Computed values

Calculations on Sb on Ga's site in β-Ga2O3 (C2/m) (on the Ga site with 6 O neighbours at a mean 2.00 Å, net spin 0 μB at charge +2 and 1 μB at charge +1) with HSE06 hybrid DFT (remark: one charge is never the lowest (negative U)) yield an ε(2+/1+) − Ev of 3.76 eV and an Ec − ε(2+/1+) of 0.45 eV.
With dielectric-dependent range-separated hybrid r²SCAN, we obtain for Ni_P point defect in unsupported 1L black phosphorus (remark: depends on the cell's size; such values missed their lab check) an ε(1+/0) − Ev of 0.00 eV, an Ec − ε(1+/0) of 2.16 eV and a (+1/0) charge transition level relative to the vacuum level of -5.76 eV.
Calculations on the O_i-H_i complex in cubic In2O3 (total spin moment of 1 μB in the +2 charge state and 0 μB in the +1 charge state, with a metastable structure in the +2 charge state) with HSE06 hybrid DFT (remark: the pair isn't bound at some charges; the host itself traps this carrier about as well) yield an ε(2+/1+) − Ev of 0.24 eV and an Ec − ε(2+/1+) of 2.36 eV.
With DD-r²SCAN, we obtain for an Ag_Ga center in zinc-blende GaAs (F-43m, No. 216) (total spin moment of 2 μB in the 0 charge state and 1 μB in the -1 charge state) an ε(0/1−) − Ev of 0.35 eV and an Ec − ε(0/1−) of 1.00 eV. Measurements on GaAs (F-43m) find a defect level above the valence band of 0.24 eV (for Ag, acceptor, substitutional on Ga site, optical absorption).
With r²SCAN+rVV10 with spin–orbit coupling, we obtain for Ru interstitial impurity inside a free-standing trigonal-prismatic (2H) WS2 monolayer (remark: the same atoms are lower as another defect; its charges may be different centres; such values missed their lab check) an ε(1+/0) − Ev of 0.15 eV, an Ec − ε(1+/0) of 1.56 eV, a (+1/0) charge transition level relative to the vacuum level of -5.57 eV, an ε(0/1−) − Ev of 2.03 eV, an Ec − ε(0/1−) of -0.32 eV and a (0/-1) charge transition level relative to the vacuum level of -3.69 eV.
Calculations on a Ti_Zn center in zinc-blende ZnS (total spin moment of 0 μB in the +2 charge state and 1 μB in the +1 charge state) with HSE06 hybrid DFT yield an ε(2+/1+) − Ev of 0.63 eV and an Ec − ε(2+/1+) of 2.75 eV.
With r²SCAN with HSE06 band edges, we obtain for interstitial Mn in hexagonal La2O3 (P-3m1) (remark: a lower state may be missing; less sure for a partly filled d or f shell; r2SCAN misplaces the host's 4f levels; a charge may not be stable; the host's gap may be too narrow) an ε(4−/5−) − Ev of 5.00 eV and an Ec − ε(4−/5−) of 0.28 eV.
Calculations on the Ti_Hf-Mg_Hf complex in monoclinic HfO2 (total spin moment of 0 μB in the -2 charge state and 1 μB in the -3 charge state) with HSE06 hybrid DFT (remark: the pair isn't bound at some charges) yield an ε(2−/3−) − Ev of 4.37 eV and an Ec − ε(2−/3−) of 1.35 eV.